Computed values

| Formula | Case | Theory | Remark | O 1s core-level binding energy (CLBE, from the surface's pre-adsorption vacuum level, aligned to one measured peak) [eV] | O 1s relative binding energy (substrate line set to zero) [eV] | Initial-state component of the O 1s binding energy shift with respect to the substrate line [eV] | Final-state contribution to the O 1s core-level shift relative to the substrate peak [eV] |
|---|---|---|---|---|---|---|---|
| amorphous SiO₂ bearing 4.1 OH groups per square nanometer | O atom (in a molecule with no bond to the surface; bonded to C and Si) of intact adsorbed SiPh(OMe)3, coverage 0.69 per nm² | r2SCAN ΔSCF on r2SCAN+rVV10 geometries | its lab check passed, but had no case like this; one small patch, and a learned potential made the glass; the surface is metastable, as it has a lower form | 538.00 | -0.21 | -0.34 | 0.13 |